First-principles data

Formula	Symmetry	System	Functional	Result
tetragonal YScNb<sub>2</sub>Ge<sub>2</sub>	P4mm	-	SCAN	density of states within about 0.2 eV of the Fermi level 1.009 states/eV per atom
cubic ZrAu<sub>2</sub>Ga	Fm-3m	-	HSE	density of states within about 0.2 eV of the Fermi level 0.284 states/eV per atom
rhombohedral PdPtH<sub>6</sub>	R-3	-	r²SCAN	density of states within about 0.2 eV of the Fermi level 0.124 states/eV per atom
hexagonal YC<sub>8</sub>	P6/mmm	-	optB86b-vdW	density of states within about 0.2 eV of the Fermi level 0.189 states/eV per atom
tetragonal HfV<sub>3</sub>P<sub>2</sub>	I4mm	-	HSE	density of states within about 0.2 eV of the Fermi level 0.473 states/eV per atom; shear modulus (Hill average) 82.75 GPa; Young's modulus (Hill average) 218.6 GPa; elastic constant C11 247.6 GPa; elastic constant C12 211.5 GPa; elastic constant C13 133.2 GPa
hexagonal HfNbP	P-62m	-	GGA-PBEsol	density of states within about 0.2 eV of the Fermi level 0.948 states/eV per atom; shear modulus (Hill average) 93.96 GPa; Young's modulus (Hill average) 242.3 GPa; elastic constant C11 299.6 GPa; elastic constant C12 152.7 GPa; elastic constant C13 129.3 GPa
Sc3S2	R-3m	+2.4% uniaxial strain along [0001]	WC	density of states within about 0.2 eV of the Fermi level 0.964 states/eV per atom
tetragonal KPt<sub>2</sub>As<sub>2</sub>	I4/mmm	-	r²SCAN+rVV10	density of states within about 0.2 eV of the Fermi level 0.451 states/eV per atom
SnTaS3Se	P3m1	-	rVV10	density of states within about 0.2 eV of the Fermi level 0.385 states/eV per atom; shear modulus (Hill average) 22.91 GPa; Young's modulus (Hill average) 57.91 GPa; elastic constant C11 126.8 GPa; elastic constant C12 35.41 GPa; elastic constant C13 14.50 GPa
hexagonal ScPtGa	P6<sub>3</sub>/mmc	-	HISS+SOC	density of states within about 0.2 eV of the Fermi level 0.262 states/eV per atom
rhombohedral BaPdCuSi	R3m	-	MS-B86bl	density of states within about 0.2 eV of the Fermi level 0.404 states/eV per atom; mean Fermi velocity 6.394 10⁵ m/s
tetragonal Sc<sub>4</sub>AgAl<sub>3</sub>	I4/mmm	-	GGA-PBEsol	density of states within about 0.2 eV of the Fermi level 0.679 states/eV per atom; shear modulus (Hill average) 36.92 GPa; Young's modulus (Hill average) 96.60 GPa; elastic constant C11 160.6 GPa; elastic constant C12 11.95 GPa; elastic constant C13 78.60 GPa
PtCoO2	R-3m	-	vdW-DF2	density of states within about 0.2 eV of the Fermi level 0.259 states/eV per atom; mean Fermi velocity 4.397 10⁵ m/s
MgZrPdCu	F-43m	-	rev-vdW-DF2	density of states within about 0.2 eV of the Fermi level 0.803 states/eV per atom; mean Fermi velocity 3.916 10⁵ m/s
orthorhombic V<sub>4</sub>CrMo<sub>3</sub>	Fmmm	-	r²SCAN+rVV10	density of states within about 0.2 eV of the Fermi level 0.908 states/eV per atom
rhombohedral La<sub>4</sub>Mg<sub>3</sub>Ga	R-3m	+1.5% [1-100] uniaxial strain	r²SCAN	density of states within about 0.2 eV of the Fermi level 1.067 states/eV per atom; energy relative to the unstrained cell 1.229 meV/atom; uniaxial stress, positive in tension 0.805 GPa
orthorhombic NiO<sub>2</sub>F	C222<sub>1</sub>	-	rVV10+U	density of states within about 0.2 eV of the Fermi level 0.528 states/eV per atom
PtAuIn	Imma	-	HSE	density of states within about 0.2 eV of the Fermi level 0.142 states/eV per atom; shear modulus (Hill average) 48.71 GPa; Young's modulus (Hill average) 128.6 GPa; Poisson's ratio (Hill average) 0.320; longitudinal speed of sound in a polycrystal 3.716 km/s; transverse speed of sound in a polycrystal 1.913 km/s
hexagonal YZrCu<sub>2</sub>Al<sub>2</sub>	P-6m2	constrained to the YZrCu<sub>2</sub>Ga<sub>2</sub> lattice	r²SCAN	density of states within about 0.2 eV of the Fermi level 0.825 states/eV per atom
ScPt6In	P4/mmm	-	WC	density of states within about 0.2 eV of the Fermi level 0.678 states/eV per atom
orthorhombic Mo<sub>2</sub>ZrN	Cmmm	constrained to the Hf<sub>2</sub>ZrN lattice	rev-vdW-DF2	density of states within about 0.2 eV of the Fermi level 1.017 states/eV per atom; mean Fermi velocity 2.824 10⁵ m/s
trigonal Hf<sub>2</sub>O	P-3m1	constrained to the Ti<sub>2</sub>O lattice	HSE	density of states within about 0.2 eV of the Fermi level 0.147 states/eV per atom
hexagonal CdSc<sub>4</sub>C<sub>2</sub>S	P-6m2	constrained to the MgSc<sub>4</sub>C<sub>2</sub>S lattice	GGA-PBEsol	density of states within about 0.2 eV of the Fermi level 0.569 states/eV per atom
rhombohedral RuIr<sub>4</sub>	R-3m	-	r²SCAN	density of states within about 0.2 eV of the Fermi level 0.868 states/eV per atom
hexagonal Pd<sub>2</sub>AsTe	P-6m2	-	GGA-PBEsol	density of states within about 0.2 eV of the Fermi level 0.512 states/eV per atom; mean Fermi velocity 5.739 10⁵ m/s; Drude plasma energy (mean over directions) 5.912 eV; Drude plasma energy (in the basal plane) 5.771 eV; Drude plasma energy (along c) 6.186 eV; resistivity times mean free path, ρλ (mean over directions) 10.60 10⁻¹⁶ Ω m²
orthorhombic Zr<sub>3</sub>Co	Cmcm	-	r²SCAN	density of states within about 0.2 eV of the Fermi level 1.169 states/eV per atom
LiSrZnF6	P312	-0.75% biaxial strain in the (0001) plane	GGA-PBEsol	density of states within about 0.2 eV of the Fermi level 1.038 states/eV per atom; energy relative to the unstrained cell 0.346 meV/atom; mean in-plane stress, positive in tension -0.617 GPa
rhombohedral BaCuZnSn	R3m	-	GGA-PBEsol	density of states within about 0.2 eV of the Fermi level 0.595 states/eV per atom; mean Fermi velocity 4.506 10⁵ m/s; shear modulus (Hill average) 17.64 GPa; Young's modulus (Hill average) 46.99 GPa; elastic constant C11 86.90 GPa; elastic constant C12 50.46 GPa
rhombohedral ZrNb<sub>2</sub>C<sub>2</sub>	R-3m	-	DFT-LDA	density of states within about 0.2 eV of the Fermi level 0.302 states/eV per atom
trigonal HfSnS<sub>2</sub>Te<sub>2</sub>	P3m1	-	DFT-LDA	density of states within about 0.2 eV of the Fermi level 0.247 states/eV per atom
orthorhombic Hf<sub>2</sub>TaN<sub>3</sub>	Immm	-	r²SCAN+SOC	density of states within about 0.2 eV of the Fermi level 0.295 states/eV per atom
tetragonal NiCu<sub>2</sub>Al	P4/mmm	-	optB86b-vdW	density of states within about 0.2 eV of the Fermi level 0.463 states/eV per atom; mean Fermi velocity 5.693 10⁵ m/s